Compound  Space group  Case  Theory  Remark  Frequency of the lowest Γ-point optical mode (negative values denote imaginary frequencies) [cm-1]
tetragonal AgBaSeF  #129  under uniaxial strain of +1% in the [100] direction  DFT-PBEsol  -  53.28
rhombohedral RuLaBa₂O₆  #148  ε_biax = -1.5% in the (0001) plane  SevenNet-0 (machine-learned potential)  not the ground state  -49.96